[optB88-vdW] (11-20)-oriented WVNb2C3 surface [R3m], 7.7 Å film: electronic density of states near the Fermi level (within about 0.2 eV) = 0.538 states/eV per atom
[LDA] CoMn2Si [Pmmm] (remark: doubtful): electronic density of states near the Fermi level (within about 0.4 eV) = 0.691 states/eV per atom, spin polarisation near the Fermi level = 69.50 %, maximum site-projected spin moment = 2.998 μB
[MACE-MPA-0 (machine-learned potential)] LaRhIn2 [Cmcm], (001) surface, 4.0 Å film: surface formation energy = 1.01 J/m^2
[LDA] (1 1 0)-oriented GaCuGe surface [F-43m], 10.2 Å film: electronic density of states near the Fermi level (within about 0.2 eV) = 0.412 states/eV per atom
[PET-OMat-S (machine-learned potential)] RuMoNb3 [Cmcm]: volume = 16.8 Å³/atom
[r2SCAN] Y3Au4Ga2 [C2/m], (010) surface, 4.5 Å film: electronic density of states near the Fermi level (within about 0.2 eV) = 0.798 states/eV per atom
[HSE06] BeHgS2 [Pmn21], (100) surface, 7.4 Å film: theoretical band gap E_g = 2.98 eV
[PBEsol] Ba2UCu2S5 [C2/m], neutral Ba vacancy, 30-atom cell: total magnetic moment per cell = 4 μB, maximum site-projected spin moment = 1.306 μB
[HSE06] ordered CdS0.375Se0.375Te0.25 [Pm], neutral Se monovacancy (site 1 of 2), 32-atom cell, from the pure elements (remark: doubtful: it includes the strain energy of another functional's geometry): energy of formation = 3.09 eV
[optB88-vdW] ordered Y4BiTe1.5S1.5 [C2/m]: electronic density of states near the Fermi level (within about 0.4 eV) = 0.432 states/eV per atom
[r2SCAN+SOC] LuB2C [Pbam]: electronic density of states near the Fermi level (within about 0.4 eV) = 0.170 states/eV per atom
[PBEsol] Zr2MoSi2 [P4/mbm], neutral Mo vacancy, 30-atom cell: electronic density of states near the Fermi level (within about 0.4 eV) = 0.436 states/eV per atom
[CHGNet 0.3.0 (machine-learned potential)] (0 1 0)-oriented ErNa3Cl6 surface [P21/c], 3.6 Å film: surface formation energy = 0.30 J/m^2
[rVV10] Y2BiO2 [I4/mmm], Ta substituting for Bi, 1 in 5 (remark: doubtful: it includes the strain energy of another functional's geometry): substitutional energy = 4.58 eV
[LDA] (1 1 0)-oriented PtMo2Ti3 surface [P4/mmm], 6.7 Å film: work function φ = 4.33 eV
[r2SCAN+D3(BJ)] Pt3S2Se2Te2 [P3m1], As incorporated on the S sublattice (site 2 of 2), 1 in 8: substitutional energy = -0.08 eV